We ran HSE06 on HfTiO in P3m1 and found that its volume is 13.7 Å³/atom.